Calculated properties

compound; space group; system; method; remark; result
Zn7Pd2Sc3; C2/m, monoclinic; Ni(Pd), 1/6 substitution; GGA-PBEsol; -; substitution energy 0.8 eV
MgGeAs2; I-42d; Mo substituting for Mg, 1 in 8; DD-r2SCANH; doubtful; calculated widest gap near the Fermi level 0.826 eV
RhLa3C4; P-1, triclinic; -; WC; -; density of states within about 0.4 eV of the Fermi level 0.341 states/eV per atom
In3Ag3Ni4; P-3m1, trigonal; -; r²SCAN; -; "lattice constant a 4.290 Å; lattice constant c 10.42 Å"